With LDA, we obtain for the (100) surface of PdPtGe [I-4m2] (4.0 Å film) (remark: doubtful: it includes the strain energy of another functional's geometry) a surface energy γ of 1.68 J/m^2. With LDA, we obtain for orthorhombic CoPt$_{3}$ (110) [Pmmm] (film 6.6 angstroms in thickness) (remark: doubtful: it includes the strain energy of another functional's geometry) a surface energy γ of 2.15 J/m^2. Calculations on monoclinic CaLaAgTe$_{3}$ (010) [P2$_{1}$/m] (film 10.8 angstroms in thickness) with vdW-DF-cx (remark: doubtful: it includes the strain energy of another functional's geometry) yield a surface energy γ of 0.86 J/m^2. With r2SCAN, we obtain for tetragonal RuCo$_{2}$CuAl$_{4}$ (100) [I4/mmm] (film 9.8 angstroms in thickness) a surface energy γ of 2.08 J/m^2.